RPBE run on Zr diffusion along the Σ7 (21-30)[0001] symmetric tilt grain boundary in hcp Ru (remark: the same calculation in r2SCAN missed its lab check; may depend on the cell's width) finished: Em(Zr_i) along [0001], interstitial or interstitialcy = 3.78 eV